Calculated properties

Mg<sub>2</sub>ZnO<sub>3</sub> [I4/mmm], -1.6% uniaxial strain along [001] / HSEsol / computed smallest direct gap: 5.173 eV
Mg<sub>2</sub>Si<sub>2</sub>P<sub>3</sub>Bi [C2] / DFT-PBEsol (remark: doubtful) / mean electronic relative permittivity: 11.46 / long-wavelength refractive index (mean over directions): 3.386